Simulation summary

According to r2SCAN+rVV10, NaAgPtH$_{6}$ (P312) has a conduction-band effective mass of 0.55 m_e.
According to r2SCAN, K$_{2}$ZnPbO$_{4}$ (P2/m) has a conduction-band effective mass of 0.37 m_e.
At the r2SCAN level, Cs$_{5}$AuSOSe (P4mm) shows a conduction-band effective mass of 0.50 m_e.
According to vdW-DF, PoSe$_{2}$ (C2/m) has a conduction-band effective mass of 0.22 m_e.
According to HLE17, Rb2Ag2HfS4 (C222) has a conduction-band effective mass of 0.53 m_e.
At the r2SCAN level, Sr3CdC4N8 (R-3m) (remark: doubtful) shows a conduction-band effective mass of 0.65 m_e.
At the OFR2 level, Rb$_{2}$ZnSnTe$_{4}$ (I-42m) shows a conduction-band effective mass of 0.34 m_e.
According to LDA, ScPO4 (P21/c) has a conduction-band effective mass of 1.32 m_e.
At the OFR2 level, lanthanum hafnate (C2/m) shows a conduction-band effective mass of 0.52 m_e.
According to PBEsol, Li$_{4}$IClBr$_{2}$ (I-4) has a conduction-band effective mass of 0.44 m_e.
According to PBEsol, Al8NP7 (P-4m2) has a conduction-band effective mass of 0.27 m_e.
At the rSCAN level, SrCaAuP (F-43m) shows a conduction-band effective mass of 0.17 m_e.